Simulation summary

| compound | symmetry | system | measured | theory | remark | result |
|---|---|---|---|---|---|---|
| BaIrO₆Pt | P312 | +1% equibiaxial strain in (0001) | - | PBEsol | doubtful | strain energy per atom 2.054 meV per atom; avg. in-plane stress (+ = tension) 2.351 GPa |
| SnSi2 | P6/mmm | - | - | PBEsol | - | D_calc 4.964 g/cm³; average nearest-neighbor distance 2.639 angstrom; length of lattice vector a 4.178 angstrom; c-axis length 3.870 angstrom; closest interatomic contact involving tin 3.092 angstrom |
| SeTeTlY | P6̄m2 | - | - | r2SCAN | - | volume per atom 31.9 Å³ per atom |
| ordered In₀.₃₇₅Ga₀.₅Al₀.₁₂₅Sb | Pm | - | - | PBEsol | - | calculated bandgap energy 0.00 eV |
| aluminum tetraoxycarbide (Al₄CO₄) | Cmc2₁ | +1.5% axial strain in the [001] direction | - | r2SCAN | - | longest C–X distance (X = first-shell neighbor) 1.958 angstrom; average transverse strain -0.433 % |
| tetragonal thallium monosulfide | I4/mcm | - | TlS (TlS II, α-NaFeO2 type, R-3m): optical gap 1.0 eV (298 K, metastable high-pressure phase, measured at ambient pressure; approximate, ±0.1 eV, optical absorption) | PBEsol | - | calculated smallest direct gap 0.713 eV |
| HfTa4W5 | P4/mmm | - | - | r2SCAN | - | reflectivity R(λ = 589 nm) 47.85 %; refractive index at 193 nm 1.689 |
| ordered Sn₀.₂Ge₀.₈Te | Cm | +1% axial strain in the [100] direction | - | PBEsol | doubtful | hole conductivity effective mass (directional harmonic mean) 0.081 mₑ |